Computed values

| compound | space group | system | theory | remark | enthalpy of formation [eV atom⁻¹] |
|---|---|---|---|---|---|
| intermetallic AlGaSnBi2 | P4/mmm | 2/2 superlattice | MS-PBEl | doubtful: it includes the strain energy of another functional's geometry | 0.1 |
| In4AlBP2Bi4 | C222 | 2 + 2 superlattice | vdW-DF-cx | doubtful: it includes the strain energy of another functional's geometry | 0.2 |
| intermetallic PdCuIn2Bi | P3m1 | - | mBEEF | doubtful: it includes the strain energy of another functional's geometry | -0.2 |
| SrCaIr2O6 (strontium calcium iridium oxide) | C2/m | 2/2 superlattice | r²SCAN | - | -1.9 |
| Fe2CoGa | F-43m | - | r²SCAN | - | -0.1 |
| AgAl2S3Br | Cm | - | HSE | - | -1.0 |
| NiHgGa | P42/mmc | - | GGA-PBEsol | - | -0.1 |
| LaYZn2As2O2 | P4mm | 1/1 superlattice | GGA-PBEsol | - | -1.9 |
| Zr2SiGe | P21/c | 2/2 superlattice | r²SCAN | - | -0.9 |
| HfZrTiAlN | Amm2 | 1/1 superlattice | GGA-PBEsol | - | -1.0 |
| silicon phosphide | - | isolated sheet | rVV10 | - | -0.1 |
| intermetallic TiCd | P4/nmm | - | MACE-MPA-0 (machine-learned potential) | - | -0.1 |